Simulation summary

With GGA-PBEsol, we obtain for a monoclinic Ba3AuAg3(100) slab (C2/m) (film 11.2 angstroms in thickness) a calculated energy gap of 0.00 eV.
Calculations on triclinic Al2Se2S (P1) with HSE06 hybrid DFT yield a calculated energy gap of 2.82 eV.
Calculations on monoclinic V10Mo (C2/m) with PBEsol+DMFT yield a calculated energy gap of 0.00 eV.
With DD-RSH-CAM, we obtain for cubic Cs3TaPo4 (I-43m) a calculated energy gap of 2.40 eV.
Calculations on tetragonal AcZnAsO (P4/nmm) with HSE06 hybrid DFT yield a calculated energy gap of 1.18 eV.
Calculations on monoclinic MgZn2Se2Te (Cm) with GLLB-SC yield a calculated energy gap of 2.53 eV.
Calculations on a trigonal Ba2In6Sn(11-20) slab (P-3m1) (film 13.5 angstroms in thickness) with r²SCAN+SOC yield a calculated energy gap of 0.00 eV.
Calculations on CsRbPdH4 (P-4n2) with DD-PBE0 yield a calculated energy gap of 5.74 eV.